Simulation summary

Calculations on Ni4PtNb (F-43m) with HSE06 yield a calculated E_gap of 0.00 eV.

Calculations on Cu2SiO3 (Cmc21) (-0.8% biaxial strain in the (100) plane) with rVV10 yield a softest optical mode frequency at q = 0 (negative if unstable) of 58.37 1/cm.